Simulation summary

Q: What does r2SCAN+rVV10 give for amorphous Si–Y–Al–O–N (15 at.% Si, 14.5 at.% Y, 13.2 at.% Al, 28.6 at.% O and 28.6 at.% N) (remark: a learned potential made the glass)?
A: The density is 3.893 g/cm³, the Young's modulus is 142 GPa, the mean coordination of the cations is 4.81, the mean bond length is 2.025 Å and the formation energy is -2.37 eV/atom.

Task: estimate the r2SCAN with HSE06's shift result for amorphous Zn–Ga–Al–O (27.3 at.% Zn, 11.8 at.% Ga, 6.4 at.% Al and 54.5 at.% O) (remark: a learned potential made the glass).
Answer: refractive index at 633 nm 1.912

Q: What does r²SCAN give for amorphous Si–O–N (39.8 at.% Si, 21.7 at.% O and 38.6 at.% N) (remark: a learned potential made the glass)?
A: The static dielectric constant is 7.00.

Q: What does r2SCAN+rVV10 give for amorphous AsTeSe (atomic ratio As:Te:Se = 20:39:41) (remark: a learned potential made the glass)?
A: The density is 5.026 g/cm³, the Young's modulus is 17.2 GPa, the mean coordination is 2.31, the mean bond length is 2.579 Å and the formation energy is 0.0481 eV/atom.

Q: What does r2SCAN+rVV10 give for amorphous Si57Al43 oxynitride with 54% N (remark: a learned potential made the glass)?
A: The density is 2.929 g/cm³, the Young's modulus is 177 GPa, the mean coordination of the cations is 4.09, the mean bond length is 1.763 Å and the formation energy is -1.97 eV/atom.

Task: estimate the r²SCAN result for Co40Fe29Ta5B26 metallic glass (remark: a learned potential made the glass).
Answer: density 8.560 g/cm³, mean coordination 12.1, mean bond length 2.418 Å and formation energy -0.0256 eV/atom

Task: estimate the r2SCAN with HSE06's shift result for amorphous Si–Mg–Al–O (22.9 at.% Si, 10.5 at.% Mg, 4.1 at.% Al and 62.5 at.% O) (remark: a learned potential made the glass).
Answer: computed Tauc gap 6.19 eV and refractive index at 633 nm 1.556

Q: What does r2SCAN+rVV10 give for amorphous La27Ti25Zr25Hf23 oxide (remark: a learned potential made the glass)?
A: The density is 6.195 g/cm³, the Young's modulus is 115 GPa, the mean coordination of the cations is 6.43, the mean bond length is 2.199 Å and the formation energy is -3.65 eV/atom.

Q: What does r2SCAN+rVV10 give for amorphous Si–Al–B–O–N (18.9 at.% Si, 16.2 at.% Al, 2.6 at.% B, 54.8 at.% O and 7.5 at.% N) (remark: a learned potential made the glass)?
A: The density is 2.620 g/cm³, the Young's modulus is 107 GPa, the mean coordination of the cations is 4.10, the mean bond length is 1.709 Å and the formation energy is -2.74 eV/atom.

Q: What does r²SCAN give for amorphous Ta–Ti–Nb–O (15 at.% Ta, 10.5 at.% Ti, 4.5 at.% Nb and 69.9 at.% O) (remark: a learned potential made the glass)?
A: The static dielectric constant is 21.8.

Task: estimate the r²SCAN result for amorphous Si–Y–B–O–N (28.2 at.% Si, 8.3 at.% Y, 5 at.% B, 23.4 at.% O and 35.2 at.% N) (remark: a learned potential made the glass).
Answer: static dielectric constant 9.06

Task: estimate the r2SCAN with HSE06's shift result for amorphous GaGeSe (atomic ratio Ga:Ge:Se = 26:40:34) (remark: a learned potential made the glass; this method failed a lab check: Tauc gap, between like materials).
Answer: computed Tauc gap 0.892 eV

Q: What does r²SCAN give for amorphous Ta–Ti–Nb–Te–O (4.5 at.% Ta, 3.5 at.% Ti, 2.3 at.% Nb, 21.9 at.% Te and 67.8 at.% O) (remark: a learned potential made the glass)?
A: The static dielectric constant is 23.1.

Task: estimate the r2SCAN with HSE06's shift result for amorphous Ge16S50Te34 (remark: a learned potential made the glass).
Answer: refractive index at 1550 nm 2.978

Task: estimate the r²SCAN result for amorphous La42Si39Al19 oxide (remark: a learned potential made the glass).
Answer: computed gap with tail states 4.45 eV

Q: What does r²SCAN give for amorphous Ga2Ge5S3 (remark: a learned potential made the glass)?
A: The static dielectric constant is 18.5.

Q: What does r2SCAN+rVV10 give for amorphous B–Si–Al–O (14.8 at.% B, 14.8 at.% Si, 7.4 at.% Al and 63 at.% O) (remark: a learned potential made the glass)?
A: The density is 2.140 g/cm³, the Young's modulus is 48.3 GPa, the mean coordination of the cations is 3.62, the mean bond length is 1.564 Å and the formation energy is -2.81 eV/atom.

Task: estimate the r2SCAN+rVV10 result for amorphous Si–Al–O–N (22.8 at.% Si, 14 at.% Al, 57 at.% O and 6.3 at.% N) (remark: a learned potential made the glass).
Answer: density 2.688 g/cm³, Young's modulus 111 GPa, mean coordination of the cations 4.14, mean bond length 1.709 Å and formation energy -2.81 eV/atom

Task: estimate the r²SCAN result for amorphous Hf50Ti31Ta19 oxide (remark: a learned potential made the glass).
Answer: static dielectric constant 23.8

Q: What does r²SCAN give for amorphous Zn–W–Hf–O (27 at.% Zn, 7.9 at.% W, 4.8 at.% Hf and 60.3 at.% O) (remark: a learned potential made the glass)?
A: The static dielectric constant is 14.2.

Q: What does r2SCAN+rVV10 give for amorphous SiSbSeS (atomic ratio Si:Sb:Se:S = 10:28:57:5) (remark: a learned potential made the glass)?
A: The density is 4.527 g/cm³, the Young's modulus is 15.8 GPa, the mean coordination is 2.53, the mean bond length is 2.516 Å and the formation energy is -0.274 eV/atom.

Task: estimate the r2SCAN+rVV10 result for amorphous Si–B–Ge–O (19.5 at.% Si, 12.4 at.% B, 3.5 at.% Ge and 64.6 at.% O) (remark: a learned potential made the glass).
Answer: density 2.277 g/cm³, Young's modulus 44.4 GPa, mean coordination of the cations 3.64, mean bond length 1.563 Å and formation energy -2.69 eV/atom

Task: estimate the r²SCAN result for amorphous BCN (atomic ratio B:C:N = 50:18:32, density 2.855 g/cm³) (remark: a learned potential made the glass).
Answer: static dielectric constant 10.2

Q: What does r2SCAN with HSE06's shift give for amorphous Ag5Se82Te13 (remark: a learned potential made the glass)?
A: The refractive index at 1550 nm is 3.299.